Calculated properties

Q: What does DD-RSH-CAM give for rhenium at the tungsten position in tungsten(VI) oxide (P2_1/c, No. 14) (remark: not converged with the cell's size; a lower state may be missing)?
A: The 300 K emission peak width (FWHM) for capture of a VBM hole by the 0 charge state is 0.77 eV.

Task: estimate the r2SCAN ΔSCF on r2SCAN+rVV10 geometries result for a Ru atom (in HO4Ru; bonded to 4 O) of reacted RuO4 (turned into HO4Ru (with H from the slab, on Ge)) on Ge(100)-(2×1), with one OH and one H on each dimer, and every OH on the same side of the row (coverage 0.78 per nm²) (remark: not checked against measurements; other products may be lower; less sure for a transition metal in a compound).
Answer: Ru 3d5/2 binding-energy shift excluding final-state relaxation, relative to Ru coordinated to 4 O in gaseous RuO4 -6.05 eV

Task: estimate the optB86b-vdW on r2SCAN geometries result for chromium at the titanium position in titanium monosilicide (Pnma, No. 62) (rich limits set by the pure elements or spontaneous vacancies, ignoring other compounds) (remark: not checked against measurements).
Answer: dissolution energy of Cr from bulk Cr (Ti-rich) 1.83 eV and dissolution energy of Cr from bulk Cr (Si-rich) 0.29 eV

Q: What does PBE0-D3(BJ)/SMD//B3LYP-D4 give for the breaking of the Cd-Te bond in a cluster model of CdTe, Cd(OH)(H2O)2-TeH, on reaction with HBr in the aqueous phase (3 further explicit waters, etchant at 1 mol/L, its parts already together, a path on which the metal first binds the new group) (remark: this method missed its lab check; the metal has fewer neighbors than in many solids, so may react far more easily than its film; the metal may hold too few waters; ωB97M-V's barriers on metals are below measured ones)?
A: The Gibbs energy of activation at 25 °C taken as the largest increase from the reactants or any preceding minimum is 61.1 kJ/mol and the log10 k (Eyring, per bond, k in s⁻¹, 25 °C, 1 M preassociated etchant) is 2.1.

Task: estimate the r2SCAN on HSE06 geometries result for Ca on Ga's site in wurtzite GaN (P63mc) (charge +1, spin 1, about Cs symmetry, nucleus: Ga with 4 N at 1.94 to 1.95 Å, 4.68 Å from the atom with the most spin, mean of 2 alike).
Answer: N↑ − N↓ in the atom's Voronoi cell 0.002 electrons

Task: estimate the LAK on r2SCAN geometries result for an H atom (of a hydroxyl; nearest O at 0.987 and 1.62 Å; its O has Ga at 1.88 Å (which has 3 O), Ga at 1.96 Å (5 O)) at interstitial H (charge -1; as a hydroxyl; nearest metals Zn at 2.4 Å, Ga at 2.5 Å, Ga at 2.5 Å, Ga at 2.6 Å and Zn at 3.3 Å) in amorphous InGaZnO_x (In/Ga/Zn molar ratio 2/1/3) (remark: such values missed their lab check, which had only other elements; a learned potential made the glass; metals trap two of the electrons, and in HSE06 such forms are almost never as stable as charge +1; includes a lasting rearrangement of the glass).
Answer: ²H C_Q 0.213 MHz and asymmetry parameter of the nuclear quadrupole interaction 0.10

Q: What does PBEsol give for the band of the bend of SiH bonded to four Mo (the lower in wavenumber of 2 such; one mode per cell) at the reacting site after the step SiH2Cl* → SiH2* + Cl* (earlier: SiH2Cl2 dissociates at its bond to Cl) on bare Mo(110) (1.1 nm² cell) (remark: such values missed their lab check in r2SCAN+rVV10; the product may have lower forms)?
A: The harm. freq. is 445 1/cm.

Task: estimate the PBEsol result for W self-diffusion along the Σ5 (001) twist grain boundary in bcc W (remark: the same calculation in r2SCAN missed its lab check).
Answer: diffusion barrier of the W vacancy along [310] 0.82 eV, diffusion barrier of the W vacancy along [-130] 0.82 eV, tungsten self-interstitial migration barrier, [310] direction 0.45 eV and tungsten self-interstitial migration barrier, [-130] direction 0.45 eV